Simulation summary

When Zn3BeO4 (space group I-42m) is calculated with r2SCAN, the E_form is -1.93 eV per atom.

When electrons in BaSrMgP2 (space group Cmc21) is calculated with HSE06 + SOC, the 900 K Seebeck coefficient when doped to 1e+18 carriers per cubic centimeter is -550 μV/K, the 900 K Seebeck coefficient when doped to 1e+19 carriers per cubic centimeter is -353 μV/K, the 900 K Seebeck coefficient when doped to 1e+20 carriers per cubic centimeter is -174 μV/K and the 900 K Seebeck coefficient when doped to 1e+21 carriers per cubic centimeter is -85 μV/K.

We ran r²SCAN+rVV10 on GaAlSbAs (space group R3m) (at 300 K) and found that its median free path ℓ of the phonons that carry heat is 170 nm, its median group speed of heat-conducting phonon modes is 2.5 km s⁻¹ and its median τ of heat-carrying phonons is 69 ps.

When Bi2RuO5 (space group P21/c) is calculated with PBEsol+U, the wavenumber of the most intense infrared band is 662 cm⁻¹, the integrated molar absorption coefficient of the strongest IR band is 1256 km/mol, the total integrated IR intensity is 9522 km/mol and the highest longitudinal-optic (LO) polar mode frequency is 707 cm⁻¹.